Q: What does PET-OMat-S (machine-learned potential) give for a neutral hydrogen interstitial in hafnium nickel selenide Hf6NiSe2 (space group P31m) (relative to the pure elements, supercell of 27 atoms)?
A: The formation enthalpy is -0.3 eV.

Q: What does r²SCAN+D3(BJ) give for a neutral vacant sulfur site (site 4 of 8) in tantalum tungsten molybdenum sulfide TaWMo2S8 (space group Pm) (cell size N_atoms = 24)?
A: The density of states within about 0.4 eV of the Fermi energy is 0.280 states/eV per atom.

Task: estimate the HSE06 result for a (110) slab of Pt-Au compound Pt3Au (space group Pmmm) (slab thickness = 6.9 Å).
Answer: theoretical Eg 0.0 eV

Q: What does LDA give for a silicon-on-germanium substitution in orthorhombic magnesium germanium nitride (space group Pna2_1) (1/8 substitution) (remark: doubtful: it includes the strain energy of another functional's geometry)?
A: The ΔE_sub is -2.4 eV.

Task: estimate the WC result for a (110) slab of Mn-Au-Zn compound MnAu2Zn (space group Fm-3m) (slab thickness = 4.4 Å) (remark: doubtful: it includes the strain energy of another functional's geometry).
Answer: E_surf 1.1 J/m^2

Task: estimate the HSE06 result for a tin-on-antimony substitution in Br3Ca3Sb (space group Pm-3m) (1/4 substitution) (remark: doubtful).
Answer: net μ_spin per cell 0.250 μ_B and maximum local spin moment 0.100 μ_B

Task: estimate the r²SCAN0 result for the titanium tin oxide TiSnO4 (space group I4_1md) (remark: doubtful: it includes the strain energy of another functional's geometry).
Answer: enthalpy of mixing ΔH_mix from the P42/mnm end members SnO2 and TiO2 40.83 meV/atom

Task: estimate the LDA result for the Nb-V-Au compound NbVAu (space group Cmmm).
Answer: density of states within about 0.4 eV of the Fermi energy 0.798 states/eV per atom

Q: What does r²SCAN+D3(BJ) give for a sheet of NbBSe (space group R-3m) (1 layer)?
A: The mean nearest-neighbor separation is 2.296 angstrom, the vertical height h between the lowest and highest atoms is 6.681 angstrom and the lattice parameter a is 3.243 angstrom.

Task: estimate the GGA-PBEsol result for the (11-20) surface of Rh2Co5 (space group R-3m) (3.8 Å film).
Answer: density of states within about 0.2 eV of the Fermi energy 1.584 states/eV per atom, DOS spin polarization near EF -48.30 % and maximum local spin moment 1.979 μ_B

Q: What does r²SCAN give for W substituting for Mo (site 2 of 4) in Ti4Mo4C3N5 (space group P3m1) (8.33% W)?
A: The lattice parameter a is 2.923 angstrom, the c-axis length is 21.85 angstrom, the mean dopant-site bond length (CN = 6) is 2.196 angstrom and the relative variation of the volume per atom is -0.003 %.

Task: estimate the GGA-PBEsol result for neutral magnesium on the palladium site (site 3 of 4) in Mg-Pd-In compound Mg2Pd9In (space group P4/mmm) (cell size N_atoms = 24).
Answer: density of states within about 0.4 eV of the Fermi energy 0.730 states/eV per atom

Task: estimate the r²SCAN result for the (10-10) surface of BaLaTe2 (space group R-3m) (8.0 Å film).
Answer: work function Φ 3.0 eV

Task: estimate the r²SCAN result for the zirconium bismuth oxide Zr2BiO2 (space group I4/mmm).
Answer: average volume per atom 16 Å^3/atom

Task: estimate the r²SCAN+SOC result for Ag3SiTe4 (space group Pmn2_1) (remark: doubtful: it includes the strain energy of another functional's geometry).
Answer: formation enthalpy -0.1 eV atom⁻¹

Q: What does HSE06 give for neutral silicon on the rhodium site (5-fold site) in magnesium rhodium silicide MgRh6Si4 (space group P-6m2) (relative to the pure elements, supercell of 33 atoms) (remark: doubtful: it includes the strain energy of another functional's geometry)?
A: The formation enthalpy is 1.6 eV.